CdI$_{3}$Na (R$\bar{3}$, No. 148), under biaxial strain of +2% in the (0001) plane / PBEsol+D3(BJ) / calculated band-gap energy: 2.2 eV
ordered GaSe$_{0.75}$S$_{0.25}$ (Cm, No. 8), ordering with Cm symmetry, 50% of pairs unlike / HSE06+D3 / calculated band-gap energy: 2.1 eV
ordered Ba$_{0.5}$Sr$_{0.5}$ZrO$_{3}$ (Pmm2, No. 25) / HSEsol / calculated band-gap energy: 4.7 eV
Cl$_{6}$KMnNa (C2, No. 5), parallel spins / PBE0 (remark: doubtful: differences from other cells or methods may come from unequal k-meshes, smearings or other settings) / calculated band-gap energy: 3.2 eV
NbZr (Pmm2, No. 25) / BEEF-vdW / calculated band-gap energy: 0.0 eV
ordered CdGe$_{0.5}$Si$_{0.5}$As$_{2}$ (P1, No. 1) / HSE06 / calculated band-gap energy: 0.0 eV
Ag$_{6}$HfMg$_{3}$Ti$_{2}$ (Cmmm, No. 65), uniaxial strain ε = +1% along [100] / PBEsol+DMFT / calculated band-gap energy: 0.0 eV
Cu$_{2}$Ti$_{3}$W (P4/mmm, No. 123) / LDA / calculated band-gap energy: 0.0 eV
CGaTi$_{2}$ (R3m, No. 160) / GAM / calculated band-gap energy: 0.0 eV
AsBa$_{2}$BiCu$_{2}$ (P$\bar{6}$m2, No. 187), ordering with P$\bar{6}$m2 symmetry, 0% of pairs unlike / PBEsol / calculated band-gap energy: 0.0 eV
LaLiTe$_{2}$ (R$\bar{3}$m, No. 166) / sX-LDA / calculated band-gap energy: 1.0 eV
Co2Ag2Sn3 (Amm2) / HSE06 / calculated band-gap energy: 0.0 eV